DFT results

formula; symmetry; method; bulk elastic modulus [GPa]; measured
cubic rubidium tetrahydridoborate; F-43m, #216; RPBE; 9; RbBH4 (Fm-3m): bulk modulus = 14.5 GPa